Compound  Symmetry  Case  Functional  Remark  Result
Ti2Sn  P6_3/mmc  -  r²SCAN  doubtful: the average over energy may be far from the value at the Fermi level itself, and can even change the other way  DOS within ~0.4 eV of E_F 0.744 states/eV per atom
calcium fluoride  -  thin film exposing the (111) face, thickness ≈ 13 Å, Cl substituted for the outermost F  GGA-PBE  -  mean nearest-neighbour (NN) spacing 2.445 Å; distance between the outermost atomic planes 12.66 Å; substituent–host NN distance in the slab 2.717 Å